{"formula": "LaPd₂Sb₂", "sg": "P4/nmm, No. 129", "case": "(100) surface plane, film 4.7 angstroms in thickness", "xc": "r2SCAN+rVV10", "work function φ [eV]": 4.40}
{"formula": "barium diazenide", "sg": "C2/c, No. 15", "case": "(010) surface plane, film 6.5 angstroms in thickness", "xc": "DFT-r2SCAN", "work function φ [eV]": 1.82}